Hf2VGe2 in P4/mbm, No. 127 by PET-OMat-S (machine-learned potential) -> elastic stiffness coefficient c44 111.4 GPa, Poisson's ratio (Voigt–Reuss–Hill average) 0.253, longitudinal sound velocity vl (polycrystalline) 4.968 km s⁻¹, polycrystalline transverse sound velocity 2.857 km s⁻¹, Debye temperature ΘD from the average sound velocity 364.3 K
TiW2Re4 in I4mm, No. 107 by PET-MAD-S 1.6 (machine-learned potential) -> elastic stiffness coefficient c44 114.1 GPa, Poisson's ratio (Voigt–Reuss–Hill average) 0.326, longitudinal sound velocity vl (polycrystalline) 4.426 km s⁻¹, polycrystalline transverse sound velocity 2.248 km s⁻¹, Debye temperature ΘD from the average sound velocity 302.8 K